According to r2SCAN meta-GGA, the B–vacancy complex in Nb [No. 229] (CN(B–Nb) = 11, incl. E_f(vacancy), ref. rhombohedral α-B) (remark: not checked against measurements) has a solution energy without ZPE correction of 1.41 eV.

At the r2SCAN molecular dynamics level, one impact of a neutral 50 eV Ar atom on Ge(100)-(2×1):Cl with one Cl per dimer Ge atom (impact along the surface normal, aimed at 0.1 Å from the centre of the broadest gap between the top-lying atoms, b = 0.09 Å relative to Ge 2.6 Å below the top and b = 1.91 Å relative to Ge 4.0 Å below the top, slab at 0 K, depths from the host's highest atom, sign negative above it) (remark: one trajectory, not a mean) shows a potential energy gained by the system at time 0.8 fs of -0.03 eV, a potential energy gained by the system at time 5 fs of 0.05 eV, a potential energy gained by the system at time 9.2 fs of 0.37 eV, a potential energy gained by the system at time 13.4 fs of 0.89 eV, a potential energy gained by the system at time 17.6 fs of 1.09 eV and a potential energy gained by the system at time 21.9 fs of 0.77 eV.